KZnP in #194, fixed RbZnP cell; HSE06 (remark: without LO-TO splitting); top zone-centre optical mode 309 1/cm